DFT results

Within r2SCAN+rVV10, YAlSe3 (Pm) is found to have an effective mass of holes in the b direction of 0.25 m0 and a m_h* (2° from c) of 9.7 m0. Within r²SCAN, MnNaS2 (Pmn21) is found to have a hole eff. mass (c direction) of 0.51 m0, a m_h* along a of 1.6 m0 and an effective mass of holes in the b direction of 18 m0. Within r2SCAN+rVV10, BAsSe4 (I-4) is found to have an in-plane (ab) hole effective mass of 0.71 m0 and a hole eff. mass (c direction) of 0.30 m0. Sn2As2Te5 (P-3m1) was studied in r2SCAN+rVV10, where its in-plane (ab) hole effective mass equals 0.090 m0 and its hole eff. mass (c direction) equals 0.18 m0. Within r2SCAN+U+rVV10, W2Rb3Cl9 (P63/mmc) is found to have an in-plane (ab) hole effective mass of 2.7 m0. Within r²SCAN, SnSrGeO5 (C2/c) is found to have an effective mass of holes at an angle of 5° to [10−1] of 1.5 m0, a hole effective mass along [101] of 5.3 m0 and an effective mass of holes in the b direction of 24 m0. TlSbO3 (P-31c) was studied in r2SCAN+rVV10, where its in-plane (ab) hole effective mass equals 0.97 m0 and its hole eff. mass (c direction) equals 0.65 m0. Within r²SCAN, KZn2AcF8 (I-4) is found to have an in-plane (ab) hole effective mass of 37 m0 and a hole eff. mass (c direction) of 30 m0. Within r²SCAN, NpPbLi2Se4 (P2/m) is found to have a hole effective mass at 16° from the normal to the ab plane of 0.39 m0, an effective mass of holes in the b direction of 0.98 m0 and a m_h* (16° from a) of 3.1 m0. Within r2SCAN+rVV10, C22H24N2O6S (P1) is found to have an effective mass of holes at an angle of 4° to [111] of 9.7 m0. Within r2SCAN+U, PdMnLi4O6 (C2) is found to have an effective mass of holes in the b direction of 2.9 m0, an effective hole mass along the ab-plane normal of 3.3 m0 and a m_h* along a of 4.8 m0. Er2TbTl3Te6 (C2/m) was studied in r2SCAN+rVV10, where its effective hole mass along the ab-plane normal equals 0.15 m0, its m_h* along a equals 0.27 m0 and its effective mass of holes in the b direction equals 0.27 m0. RbNa2PO4 (I-42m) was studied in r²SCAN, where its in-plane (ab) hole effective mass equals 5.6 m0 and its hole eff. mass (c direction) equals 13 m0. Within r²SCAN, TiTlKF6 (P312) is found to have an in-plane (ab) hole effective mass of 1.6 m0 and a hole eff. mass (c direction) of 1.5 m0. C8H6O2 (P21/c) was studied in r2SCAN+rVV10, where its hole eff. mass (c direction) equals 3.2 m0 and its effective mass of holes in the b direction equals 5.7 m0. ZrY3K3S8 (R-3m) was studied in r2SCAN+rVV10, where its in-plane (ab) hole effective mass equals 0.62 m0 and its hole eff. mass (c direction) equals 9.2 m0. Ir2TiHfSb2 (Pm) was studied in r²SCAN, where its m_h* (5° from a) equals 0.71 m0, its effective mass of holes in the b direction equals 0.72 m0 and its hole effective mass at 5° from the normal to the ab plane equals 0.73 m0. Within r²SCAN, Th2S5 (Pbcn) is found to have a m_h* along a of 0.31 m0, a hole eff. mass (c direction) of 0.34 m0 and an effective mass of holes in the b direction of 4.7 m0. NpGaBr4 (Imma) was studied in r2SCAN+rVV10, where its m_h* along a equals 1.1 m0. Ca10P6O24S (P-3) was studied in r²SCAN, where its in-plane (ab) hole effective mass equals 12 m0. C2H8N4O4S2 (P-1) was studied in r2SCAN+rVV10, where its effective mass of holes at an angle of 12° to [011] equals 3.4 m0, its effective mass of holes at an angle of 23° to [1−10] equals 4.5 m0 and its hole effective mass at 24° from the normal to the ab plane equals 12 m0. SnBi2CaO6 (R3) was studied in r²SCAN, where its in-plane (ab) hole effective mass equals 12 m0 and its hole eff. mass (c direction) equals 11 m0. PaErCa2Sb4 (P2/m) was studied in r2SCAN+rVV10, where its effective mass of holes in the b direction equals 0.42 m0, its hole effective mass along [101] equals 0.49 m0 and its effective mass of holes at an angle of 2° to [10−1] equals 2.0 m0. KCN7 (P21/c) was studied in r²SCAN, where its m_h* (22° from c) equals 40 m0.